Computed values

Compound & Space group & System & expt. & Method & Remark & Result \\
\hline
tetragonal As2 B5 P2 Sb1 & I-4m2, #119 & - & - & DFT (PBEsol) & - & formation energy from the elements -0.04 eV/atom \\
S4 Sn1 Ti1 & - & freestanding sheet, +1.5% uniaxial strain along the shortest lattice vector & - & DFT (PBE) & - & electron affinity χ 6.31 eV \\
rock-salt GeC & - & - & - & PET-OMat-S (machine-learned potential) & doubtful: it includes the strain energy of another functional's geometry & total energy with respect to the P63/mmc structure 382.2 meV atom⁻¹ \\
tetragonal La1 Nb1 O4 & P-4m2, #115 & - & La1 Nb1 O4 (monoclinic, C2/c): density = 5.906 g/cm³ (powder, X-ray density, XRD unit cell) & DFT (PBE) & - & density ρ 6.359 g/cm³; average nearest-neighbor distance 2.162 Å; lattice parameter along the a axis 3.647 Å; lattice parameter c 5.809 Å; avg. NN distance at the La site (4 neighbors) 2.292 Å \\